{"formula": "ReGa3", "sg": "P42/mnm", "xc": "r2SCAN", "spin polarization of the current (negative for minority spin) [%]": 0.0, "minimum plasma frequency over all directions [eV]": 1.92, "highest Drude plasma frequency along any direction [eV]": 1.94, "resistivity–mean free path product [10⁻¹⁶ Ω m²]": 31.6, "best-axis resistivity scaling figure of merit ρ0 × λ [10⁻¹⁶ Ω m²]": 30.5, "ρ0λ along the worst transport axis [10⁻¹⁶ Ω m²]": 32.1}
{"formula": "B2CoLuRh2", "sg": "Cmmm", "xc": "r2SCAN+rVV10", "spin polarization of the current (negative for minority spin) [%]": 0.0, "√⟨v_F²⟩ [10⁵ m/s]": 4.58, "minimum plasma frequency over all directions [eV]": 2.69, "resistivity–mean free path product [10⁻¹⁶ Ω m²]": 13.8, "best-axis resistivity scaling figure of merit ρ0 × λ [10⁻¹⁶ Ω m²]": 7.0, "ρ0λ along the worst transport axis [10⁻¹⁶ Ω m²]": 29.5}
{"formula": "Ge3Ir2Y3", "sg": "Cmcm", "xc": "r2SCAN", "spin polarization of the current (negative for minority spin) [%]": 0.0, "minimum plasma frequency over all directions [eV]": 2.35, "highest Drude plasma frequency along any direction [eV]": 3.97, "resistivity–mean free path product [10⁻¹⁶ Ω m²]": 25.7, "best-axis resistivity scaling figure of merit ρ0 × λ [10⁻¹⁶ Ω m²]": 16.8, "ρ0λ along the worst transport axis [10⁻¹⁶ Ω m²]": 35.7}
{"formula": "NiPd2Te6", "sg": "P-3m1", "xc": "r2SCAN+rVV10", "spin polarization of the current (negative for minority spin) [%]": 0.0, "√⟨v_F²⟩ [10⁵ m/s]": 6.39, "minimum plasma frequency over all directions [eV]": 4.64, "resistivity–mean free path product [10⁻¹⁶ Ω m²]": 14.9, "best-axis resistivity scaling figure of merit ρ0 × λ [10⁻¹⁶ Ω m²]": 14.6, "ρ0λ along the worst transport axis [10⁻¹⁶ Ω m²]": 15.7}
{"formula": "C2NiY", "sg": "Amm2", "xc": "r2SCAN+rVV10", "spin polarization of the current (negative for minority spin) [%]": 0.0, "√⟨v_F²⟩ [10⁵ m/s]": 4.26, "minimum plasma frequency over all directions [eV]": 1.91, "resistivity–mean free path product [10⁻¹⁶ Ω m²]": 20.9, "best-axis resistivity scaling figure of merit ρ0 × λ [10⁻¹⁶ Ω m²]": 10.2, "ρ0λ along the worst transport axis [10⁻¹⁶ Ω m²]": 60.5}
{"formula": "AsMn2Pd4", "sg": "I4/mmm", "xc": "r2SCAN", "spin polarization of the current (negative for minority spin) [%]": 0.0, "minimum plasma frequency over all directions [eV]": 2.52, "highest Drude plasma frequency along any direction [eV]": 3.63, "resistivity–mean free path product [10⁻¹⁶ Ω m²]": 26.4, "best-axis resistivity scaling figure of merit ρ0 × λ [10⁻¹⁶ Ω m²]": 22.2, "ρ0λ along the worst transport axis [10⁻¹⁶ Ω m²]": 42.4}
{"formula": "InTh2", "sg": "I4/mcm", "xc": "r2SCAN", "spin polarization of the current (negative for minority spin) [%]": 0.0, "minimum plasma frequency over all directions [eV]": 3.03, "highest Drude plasma frequency along any direction [eV]": 3.98, "resistivity–mean free path product [10⁻¹⁶ Ω m²]": 19.2, "best-axis resistivity scaling figure of merit ρ0 × λ [10⁻¹⁶ Ω m²]": 14.4, "ρ0λ along the worst transport axis [10⁻¹⁶ Ω m²]": 23.0}
{"formula": "B2 RuSc", "sg": "Pm-3m", "xc": "r2SCAN", "spin polarization of the current (negative for minority spin) [%]": 0.0, "minimum plasma frequency over all directions [eV]": 7.64, "highest Drude plasma frequency along any direction [eV]": 7.64, "resistivity–mean free path product [10⁻¹⁶ Ω m²]": 6.5, "best-axis resistivity scaling figure of merit ρ0 × λ [10⁻¹⁶ Ω m²]": 6.5, "ρ0λ along the worst transport axis [10⁻¹⁶ Ω m²]": 6.5}
{"formula": "LuRhIr2B2", "sg": "Cmmm", "xc": "r2SCAN+rVV10", "spin polarization of the current (negative for minority spin) [%]": 0.0, "√⟨v_F²⟩ [10⁵ m/s]": 5.81, "minimum plasma frequency over all directions [eV]": 2.97, "resistivity–mean free path product [10⁻¹⁶ Ω m²]": 15.1, "best-axis resistivity scaling figure of merit ρ0 × λ [10⁻¹⁶ Ω m²]": 7.8, "ρ0λ along the worst transport axis [10⁻¹⁶ Ω m²]": 30.8}
{"formula": "Ti2B2C", "sg": "R-3m", "xc": "r2SCAN", "spin polarization of the current (negative for minority spin) [%]": 0.0}
{"formula": "La2Rh3Cd4O2", "sg": "I4/mmm", "xc": "r2SCAN", "spin polarization of the current (negative for minority spin) [%]": 0.0, "minimum plasma frequency over all directions [eV]": 1.12, "highest Drude plasma frequency along any direction [eV]": 2.88, "resistivity–mean free path product [10⁻¹⁶ Ω m²]": 29.0, "best-axis resistivity scaling figure of merit ρ0 × λ [10⁻¹⁶ Ω m²]": 21.2, "ρ0λ along the worst transport axis [10⁻¹⁶ Ω m²]": 108.0}
{"formula": "AsAu2Ba2Si", "sg": "P-6m2", "xc": "r2SCAN", "spin polarization of the current (negative for minority spin) [%]": 0.0}
{"formula": "P3SZr2", "sg": "P4mm", "xc": "PBEsol", "spin polarization of the current (negative for minority spin) [%]": 0.0, "range of the plasma energy ħω_p over all directions (highest minus lowest) [eV]": 4.37}
{"formula": "Rh5Sn7", "sg": "I4mm", "xc": "r2SCAN", "spin polarization of the current (negative for minority spin) [%]": 0.0, "minimum plasma frequency over all directions [eV]": 2.36, "highest Drude plasma frequency along any direction [eV]": 3.18, "resistivity–mean free path product [10⁻¹⁶ Ω m²]": 25.7, "best-axis resistivity scaling figure of merit ρ0 × λ [10⁻¹⁶ Ω m²]": 22.7, "ρ0λ along the worst transport axis [10⁻¹⁶ Ω m²]": 35.0}
{"formula": "Ti3Tc2H2", "sg": "I4/mmm", "xc": "r2SCAN", "spin polarization of the current (negative for minority spin) [%]": 0.0}
{"formula": "NbO7Ti2W3", "sg": "P4mm", "xc": "r2SCAN", "spin polarization of the current (negative for minority spin) [%]": 12, "minimum plasma frequency over all directions [eV]": 1.62, "highest Drude plasma frequency along any direction [eV]": 4.28, "resistivity–mean free path product [10⁻¹⁶ Ω m²]": 14.1, "best-axis resistivity scaling figure of merit ρ0 × λ [10⁻¹⁶ Ω m²]": 10.3, "ρ0λ along the worst transport axis [10⁻¹⁶ Ω m²]": 54.6}
{"formula": "H6LaNaRh", "sg": "F-43m", "xc": "r2SCAN+rVV10", "spin polarization of the current (negative for minority spin) [%]": 0.0, "√⟨v_F²⟩ [10⁵ m/s]": 4.48, "minimum plasma frequency over all directions [eV]": 2.83, "resistivity–mean free path product [10⁻¹⁶ Ω m²]": 27.5, "best-axis resistivity scaling figure of merit ρ0 × λ [10⁻¹⁶ Ω m²]": 27.5, "ρ0λ along the worst transport axis [10⁻¹⁶ Ω m²]": 27.5}
{"formula": "AlGaRu", "sg": "P4/nmm", "xc": "r2SCAN", "spin polarization of the current (negative for minority spin) [%]": 0.0, "minimum plasma frequency over all directions [eV]": 0.93, "highest Drude plasma frequency along any direction [eV]": 1.17, "resistivity–mean free path product [10⁻¹⁶ Ω m²]": 170.9, "best-axis resistivity scaling figure of merit ρ0 × λ [10⁻¹⁶ Ω m²]": 139.5, "ρ0λ along the worst transport axis [10⁻¹⁶ Ω m²]": 192.5}
{"formula": "CsMo4S8", "sg": "P-1", "xc": "r2SCAN+rVV10", "spin polarization of the current (negative for minority spin) [%]": 0.0, "√⟨v_F²⟩ [10⁵ m/s]": 3.51, "minimum plasma frequency over all directions [eV]": 0.17, "resistivity–mean free path product [10⁻¹⁶ Ω m²]": 90.0, "best-axis resistivity scaling figure of merit ρ0 × λ [10⁻¹⁶ Ω m²]": 31.5, "plasma frequency along the direction where it is highest [eV]": 2.37}
{"formula": "Ag3Pt", "sg": "Pm-3m", "xc": "r2SCAN", "spin polarization of the current (negative for minority spin) [%]": 0.0}
{"formula": "Ca2PtZnGe2", "sg": "P-6m2", "xc": "r2SCAN+rVV10", "spin polarization of the current (negative for minority spin) [%]": -2, "√⟨v_F²⟩ [10⁵ m/s]": 4.76, "minimum plasma frequency over all directions [eV]": 2.38, "resistivity–mean free path product [10⁻¹⁶ Ω m²]": 15.6, "best-axis resistivity scaling figure of merit ρ0 × λ [10⁻¹⁶ Ω m²]": 12.7, "ρ0λ along the worst transport axis [10⁻¹⁶ Ω m²]": 28.3}
{"formula": "Ni3Sc4", "sg": "I4/mmm", "xc": "r2SCAN", "spin polarization of the current (negative for minority spin) [%]": 0.0, "minimum plasma frequency over all directions [eV]": 4.90, "highest Drude plasma frequency along any direction [eV]": 4.90, "resistivity–mean free path product [10⁻¹⁶ Ω m²]": 9.8, "best-axis resistivity scaling figure of merit ρ0 × λ [10⁻¹⁶ Ω m²]": 9.3, "ρ0λ along the worst transport axis [10⁻¹⁶ Ω m²]": 10.9}
{"formula": "ScCrC2", "sg": "Pmmn", "xc": "r2SCAN", "spin polarization of the current (negative for minority spin) [%]": 8, "minimum plasma frequency over all directions [eV]": 1.85, "highest Drude plasma frequency along any direction [eV]": 3.00, "resistivity–mean free path product [10⁻¹⁶ Ω m²]": 33.6, "best-axis resistivity scaling figure of merit ρ0 × λ [10⁻¹⁶ Ω m²]": 20.5, "ρ0λ along the worst transport axis [10⁻¹⁶ Ω m²]": 50.4}
{"formula": "CaInN", "sg": "P4/nmm", "xc": "r2SCAN+rVV10", "spin polarization of the current (negative for minority spin) [%]": 0.0, "√⟨v_F²⟩ [10⁵ m/s]": 11.71, "minimum plasma frequency over all directions [eV]": 1.39, "resistivity–mean free path product [10⁻¹⁶ Ω m²]": 25.3, "best-axis resistivity scaling figure of merit ρ0 × λ [10⁻¹⁶ Ω m²]": 17.4, "ρ0λ along the worst transport axis [10⁻¹⁶ Ω m²]": 272.3}